Calculated properties

- Ga3Al3N5P in #156, neutral aluminum self-interstitial, supercell of 36 atoms: SCAN DOS within ~0.4 eV of EF 0.084 states/eV per atom
- cubic Laves phase HfV2, manganese-for-hafnium substitution, 1 out of 8: r2SCAN DOS within ~0.4 eV of EF 1.833 states/eV per atom
- Hf3Ti2N5 in #166, neutral missing nitrogen atom (site 1 of 3), supercell of 40 atoms: PBE DOS within ~0.4 eV of EF 0.378 states/eV per atom
- MgAg2 in C2/m: PBE DOS within ~0.4 eV of EF 0.306 states/eV per atom